First-principles data

Task: estimate the PBEsol result for K substituting for Sr in CsSrBi [P4/nmm] (1 in 8) (remark: doubtful).
Answer: net magnetic moment of the simulation cell (spin only) 0.995 μ_B